Computed values

DFT (PBEsol) gives In3Al3Sb4As2 [Cm] an average distance from Sb to its 4 nearest neighbors of 2.725 Å. DFT (PBEsol) predicts that Ga₆As₂SbP₃ [Cm, No. 8] has an average distance from Sb to its 4 nearest neighbors of 2.574 Å and an average distance from P to its 4 nearest neighbors of 2.379 Å. DFT (PBEsol) gives In₈N₂SbPAs₄ [P1, No. 1] an average distance from Sb to its 4 nearest neighbors of 2.743 Å. DFT (PBEsol) predicts that In₃GaSb₂P₂ [Cmm2, No. 35] has an average distance from Sb to its 4 nearest neighbors of 2.734 Å. DFT (PBE) gives In₄Ga₂Al₂Sb₃As₅ [Cm, No. 8] an average distance from Sb to its 4 nearest neighbors of 2.744 Å and an average distance from As to its 4 nearest neighbors of 2.613 Å. DFT (PBEsol) predicts that InGa4Al3Sb8 [Pm] has an average distance from Sb to its 4 nearest neighbors of 2.676 Å. DFT (PBE) predicts that GaAl₅PSb₅ [Pm, No. 6] has an average distance from Sb to its 4 nearest neighbors of 2.679 Å. r2SCAN meta-GGA predicts that In2Al8P5SbAs4 [Cm] has an average distance from Sb to its 4 nearest neighbors of 2.632 Å and an average distance from As to its 4 nearest neighbors of 2.491 Å. DFT (PBEsol) predicts that In₄Ga₂P₃Sb₃ [Cm, No. 8] has an average distance from Sb to its 4 nearest neighbors of 2.745 Å. DFT (PBEsol) predicts that Ga₁₀AlSbP₁₂ [P1, No. 1] has an average distance from Sb to its 4 nearest neighbors of 2.650 Å. DFT (PBE) predicts that InGa₂Al₂SbAs₄ [Cm, No. 8] has an average distance from Sb to its 4 nearest neighbors of 2.659 Å and an average distance from As to its 4 nearest neighbors of 2.546 Å. DFT (PBEsol) gives B₆P₄SbAs [C222, No. 21] an average distance from Sb to its 4 nearest neighbors of 2.182 Å. DFT (PBEsol) predicts that In₃GaSb₃P [Pm, No. 6] has an average distance from Sb to its 4 nearest neighbors of 2.760 Å and an average distance from P to its 4 nearest neighbors of 2.581 Å. r2SCAN meta-GGA gives Al₃PSb₂ [Cm, No. 8] an average distance from Sb to its 4 nearest neighbors of 2.651 Å. DFT (PBEsol) gives InGaAl2Sb3As [Pm] an average distance from Sb to its 4 nearest neighbors of 2.683 Å and an average distance from As to its 4 nearest neighbors of 2.574 Å. DFT (PBE) predicts that In₂Ga₂AlSbAs₄ [Cm, No. 8] has an average distance from Sb to its 4 nearest neighbors of 2.706 Å and an average distance from As to its 4 nearest neighbors of 2.582 Å. DFT (PBE) gives Ga₂B₂SbP₃ [Fmm2, No. 42] an average distance from Sb to its 4 nearest neighbors of 2.438 Å. DFT (PBE) gives In₂Al₂As₂SbP [Pm, No. 6] an average distance from Sb to its 4 nearest neighbors of 2.700 Å and an average distance from P to its 4 nearest neighbors of 2.500 Å. DFT (PBEsol) gives In2Ga2Al2SbAs5 [C2] an average distance from Sb to its 4 nearest neighbors of 2.625 Å and an average distance from As to its 4 nearest neighbors of 2.537 Å.